DFT results

A Zn atom (bonded to 3 O at 1.86 to 1.91 Å; 2.9 Å from the defect's centre; 5.9 Å into the amorphous InGaZn4O7 from the interface) at an O vacancy (charge +2; 5.5 Å into the amorphous InGaZn4O7 from the interface) in a stack of a-HfO2/a-InGaZn4O7 stack was studied in r2SCAN ΔSCF on HSE06 geometries (remark: atoms' shifts narrowly missed their lab check; one small model of the interface; includes a wider rearrangement of the stack), where its Zn 2p core-level shift relative to the same atom in the defect-free structure equals 1.29 eV.